Crystal; Symmetry; Case; Method; Cell volume per atom [Å3/atom]
tetragonal Rh5Ni; No. 123; -; GGA-PBEsol; 13.0
tetragonal CoPtPdSi3; No. 99; at 10 GPa; r²SCAN; 12.3